Computed values

We ran r2SCAN+rVV10 on CsInI2 (P21/c) and found that its density is 4.57 g/cm3, its decomposition energy (negative if stable) is 41 meV atom⁻¹ and its cohesive energy E_c is 2.70 eV/atom.
When ordered Sn0.5Ge0.5O2 (Cmmm) is calculated with r2SCAN+rVV10, the density is 6.67 g/cm3, the decomposition energy (negative if stable) is 50 meV atom⁻¹ and the cohesive energy E_c is 5.03 eV/atom.
We ran r2SCAN+D4 on CdI2-type HfTe2 and found that its density is 7.62 g/cm3, its decomposition energy (negative if stable) is -133 meV atom⁻¹ and its N(E_F) is 0.10 per eV per atom.
When Mg3MnSe4 (P-43m) is calculated with r2SCAN+rVV10, the density is 3.57 g/cm3, the decomposition energy (negative if stable) is 33 meV atom⁻¹ and the cohesive energy E_c is 3.77 eV/atom.
When ordered Ga0.25Al0.75Sb (P-43m) is calculated with r2SCAN+rVV10, the density is 4.56 g/cm3, the decomposition energy (negative if stable) is 3 meV atom⁻¹ and the cohesive energy E_c is 3.40 eV/atom.
We ran DFT-r2SCAN on Ca2Ir3Al9 (Cmcm) and found that its density is 6.33 g/cm3, its decomposition energy (negative if stable) is -68 meV atom⁻¹, its cohesive energy E_c is 4.94 eV/atom and its N(E_F) is 0.33 per eV per atom.
When hexagonal ZnIn2S4 (P-3m1) is calculated with r2SCAN+rVV10, the density is 4.34 g/cm3, the decomposition energy (negative if stable) is 83 meV atom⁻¹ and the cohesive energy E_c is 3.51 eV/atom. Measurements on ZnIn2S4 ((III)a layered polytype, R3m) find a density of 4.42 g/cm³.
We ran DFT-r2SCAN on MnCoB (Fmmm) and found that its density is 7.58 g/cm3, its decomposition energy (negative if stable) is 152 meV atom⁻¹, its cohesive energy E_c is 4.94 eV/atom and its N(E_F) is 0.35 per eV per atom.
When Ir2HfSi (Cmcm) is calculated with DFT-r2SCAN, the density is 16.03 g/cm3, the decomposition energy (negative if stable) is 23 meV atom⁻¹, the cohesive energy E_c is 7.32 eV/atom and the N(E_F) is 0.57 per eV per atom.
We ran DFT-r2SCAN on Mg4VO5 (C2/m) and found that its density is 4.02 g/cm3, its decomposition energy (negative if stable) is 14 meV atom⁻¹ and its cohesive energy E_c is 5.39 eV/atom.
We ran DFT-r2SCAN on Ir5Sn7 (I4mm) and found that its density is 12.44 g/cm3, its cohesive energy E_c is 5.14 eV/atom and its N(E_F) is 0.35 per eV per atom.
When bcc Co is calculated with OFR2, the density is 9.14 g/cm3 and the N(E_F) is 1.14 per eV per atom. When Co (α, hcp, P63/mmc) is measured, the density is 8.9 g/cm³ (293 K).
We ran DFT-r2SCAN on β-SrGe(PO4)2 and found that its density is 3.97 g/cm3, its decomposition energy (negative if stable) is -23 meV atom⁻¹ and its cohesive energy E_c is 5.46 eV/atom.
We ran r2SCAN+rVV10 on BiThTe (P4/nmm) and found that its density is 10.13 g/cm3, its decomposition energy (negative if stable) is -32 meV atom⁻¹, its cohesive energy E_c is 4.89 eV/atom and its N(E_F) is 0.48 per eV per atom.
We ran r2SCAN+rVV10 on Cd4Se3S (Pmn21) and found that its density is 5.42 g/cm3, its decomposition energy (negative if stable) is 2 meV atom⁻¹ and its cohesive energy E_c is 2.80 eV/atom.
When Li2Ba6Zn (Fmmm) is calculated with DFT (LDA), the density is 4.13 g/cm3, the decomposition energy (negative if stable) is 34 meV atom⁻¹ and the N(E_F) is 1.18 per eV per atom.
We ran DFT-r2SCAN on SrPd2Ag3 (P6/mmm) and found that its density is 8.55 g/cm3, its decomposition energy (negative if stable) is 8 meV atom⁻¹, its cohesive energy E_c is 3.43 eV/atom and its N(E_F) is 0.29 per eV per atom.
When Sm4RhIn (F-43m) is calculated with DFT-r2SCAN, the density is 8.13 g/cm3, the decomposition energy (negative if stable) is -10 meV atom⁻¹ and the N(E_F) is 0.72 per eV per atom.
We ran DFT-r2SCAN on Tl12Sb (Im-3) and found that its density is 10.61 g/cm3, its decomposition energy (negative if stable) is 30 meV atom⁻¹, its cohesive energy E_c is 2.10 eV/atom and its N(E_F) is 0.51 per eV per atom.
When NaBa2O (Cmme) is calculated with DFT-PBEsol, the density is 3.08 g/cm3, the decomposition energy (negative if stable) is -36 meV atom⁻¹ and the N(E_F) is 0.51 per eV per atom.
When HfTaC2 (R-3m) is calculated with DFT-r2SCAN, the density is 13.58 g/cm3, the decomposition energy (negative if stable) is -12 meV atom⁻¹, the cohesive energy E_c is 8.32 eV/atom and the N(E_F) is 0.27 per eV per atom. Experiment gives Ta0.5Hf0.5C (alloy, rock salt, Fm-3m) a density of 13.6 g/cm³ (X-ray diffraction).
We ran r2SCAN+rVV10 on Fe3Al8 (C2/c) and found that its density is 4.31 g/cm3, its decomposition energy (negative if stable) is 12 meV atom⁻¹, its cohesive energy E_c is 4.29 eV/atom and its N(E_F) is 0.23 per eV per atom.
When RbHfSe2 (R-3m) (without spin polarization) is calculated with r2SCAN+rVV10, the density is 6.78 g/cm3, the cohesive energy E_c is 4.70 eV/atom and the N(E_F) is 0.393 per eV per atom.
We ran r2SCAN+rVV10 on Rb2AgAs (Cmcm) and found that its density is 4.57 g/cm3, its decomposition energy (negative if stable) is -34 meV atom⁻¹ and its cohesive energy E_c is 2.43 eV/atom.